First-principles data

According to DD-r2SCANH with spin-orbit coupling, ZnGa2GeP4 [#82] has a calculated band gap of 1.7 eV.
According to r2SCAN+rVV10, CsNaSn2Sb2 [#160] has a lattice thermal conductivity along a at 300 K by the Boltzmann equation in r2SCAN of 1.21 W/(m K), a lattice thermal conductivity along b at 300 K by the Boltzmann equation in r2SCAN of 1.21 W/(m K), a lattice thermal conductivity along c at 300 K by the Boltzmann equation in r2SCAN of 0.72 W/(m K), a free path beyond which half of the heat is carried at 300 K by the Boltzmann equation in r2SCAN of 11.7 nm, a mean lattice thermal conductivity with one isotope of each element at 300 K by the Boltzmann equation in r2SCAN of 1.05 W/(m K) and a share of the heat-carrying phonons' scattering that is by four-phonon collisions at 300 K by the Boltzmann equation in r2SCAN of 14.8 %.